Simulation summary

crystal  symmetry  functional  result
Cs2Cu2F7  C2/m  r²SCAN shifted to the HSE06 gap  refractive index at 589 nm (perpendicular to the bc plane) 0.13; refractive index at 589 nm (along c) 1.54; refractive index at 589 nm (along b) 1.85
Pd7SnAs2Te2  I4/mmm  r2SCAN meta-GGA  mean Bader basin volume (Pd) 17.5 Å³; mean Bader basin volume (Sn) 15.8 Å³; mean Bader basin volume (As) 19.8 Å³; mean Bader basin volume (Te) 26.9 Å³